Calculated properties

We ran MACE-MPA-0 (machine-learned potential) on ε-tantalum mononitride [P6̄2m] and found that its energy relative to the WC type structure is 62.31 meV/atom.